Simulation summary

## ilmenite-type MnNiO3 [#148]
CHGNet 0.3.0 (machine-learned potential) results
remark: without LO-TO splitting
highest-frequency Γ mode without LO–TO splitting: 506 1/cm

## In2Al3As5 [I-4m2], at 1 GPa
HSE06 results
remark: without LO-TO splitting
highest-frequency Γ mode without LO–TO splitting: 383 1/cm

## ScLaCuGa [#216]
PBEsol results
remark: without LO-TO splitting
highest-frequency Γ mode without LO–TO splitting: 165 1/cm

## Hf3PtSe8 [#164], biaxial ε∥ = +1.6%, (0001) plane
rVV10 results
remark: without LO-TO splitting
highest-frequency Γ mode without LO–TO splitting: 214 1/cm

## ZnSnO3 (zinc tin trioxide) [#38]
PBE0+SOC results
remark: without LO-TO splitting
highest-frequency Γ mode without LO–TO splitting: 767 1/cm

## SnGe4C [#119], pressure: 1 GPa
r2SCAN results
remark: without LO-TO splitting
highest-frequency Γ mode without LO–TO splitting: 500 1/cm

## Pt2Ag3 [#166]
EAM (force field) results
remark: without LO-TO splitting
highest-frequency Γ mode without LO–TO splitting: 179 1/cm

## Y2CBr2 [#166]
r2SCAN+D3(BJ) results
remark: without LO-TO splitting
highest-frequency Γ mode without LO–TO splitting: 516 1/cm